gas-phase dissociative electron attachment e⁻ + Ru(EtCp)Et(CO)2 → Ru(EtCp)(CO)2 + C2H5⁻ by r2SCAN-D4//ωB97X-D3(BJ) (remark: not checked against measurements) → thermochemical threshold energy at 0 K 2.45 eV
the gas-phase dissociative ionization e⁻ + COS → CO⁺ + S + 2 e⁻ by ωB97M-V//ωB97X-D3(BJ) (remark: not checked against measurements; unsure, as CCSD(T) disagrees) → thermochemical threshold energy at 0 K 17.41 eV
gas-phase reaction e + Ta(NH2)2 → NH2⁺ + Ta(NH2) + 2e by CCSD(T)//ωB97X-D3(BJ) (remark: not checked against measurements) → thermochemical threshold energy at 0 K 15.50 eV
gas-phase dissociative ionization e⁻ + SiPh → Si + Ph⁺ + 2 e⁻ by ωB97M-V//ωB97X-D3(BJ) (remark: not checked against measurements) → thermochemical threshold energy at 0 K 11.66 eV
dissociative electron ionisation of an isolated CH3CHF molecule giving neutral C2H3F, H⁺ and 2 outgoing electrons, parent molecule: 1-fluoroethyl radical by CCSD(T)//ωB97X-D3(BJ) (remark: not checked against measurements) → thermochemical threshold energy at 0 K 15.10 eV
the gas-phase dissociative electron attachment e⁻ + RhCp(OH2) → RhCp⁻ + H2O by r2SCAN-D4//ωB97X-D3(BJ) (remark: not checked against measurements) → thermochemical threshold energy at 0 K -0.10 eV
gas-phase ion-pair formation e⁻ + MoF5(NHMe) → MoF4(NHMe)⁺ + F⁻ + e⁻ by ωB97M-V//ωB97X-D3(BJ) (remark: not checked against measurements) → thermochemical threshold energy at 0 K 9.01 eV
gas-phase dissociative electron attachment e⁻ + ZnMeF → ZnMe⁻ + F by r2SCAN-D4//ωB97X-D3(BJ) (remark: not checked against measurements) → thermochemical threshold energy at 0 K 4.76 eV
the gas-phase ion-pair formation e⁻ + NMe2Pr → (CH3)2NCH2CH2⁺ (rearranged) + CH3⁻ + e⁻, parent molecule: N,N-dimethylpropylamine by CCSD(T)//ωB97X-D3(BJ) (remark: not checked against measurements) → thermochemical threshold energy at 0 K 8.39 eV
gas-phase ion-pair formation e⁻ + Rh(allyl)(CO)3 → Rh(allyl)(CO)2⁻ + CO⁺ + e⁻ by PBE0-D3(BJ)//ωB97X-D3(BJ) (remark: not checked against measurements) → thermochemical threshold energy at 0 K 14.02 eV
gas-phase reaction e + IrCl(NH2) → NH2⁺ + IrCl + 2e by CCSD(T)//ωB97X-D3(BJ) (remark: not checked against measurements; a ground state's spin is unsure; spin-contaminated) → thermochemical threshold energy at 0 K 14.68 eV
electron attachment to an isolated GaF(OH) molecule with dissociation into neutral GaF and the OH⁻ anion by PBE0-D3(BJ)//ωB97X-D3(BJ) (remark: not checked against measurements) → thermochemical threshold energy at 0 K 0.31 eV